Calculated properties

[PBE] hexagonal zirconium(II) chloride (ZrCl2) (space group P63/mmc, hexagonal): magnetization M = 0.0 Bohr magnetons per atom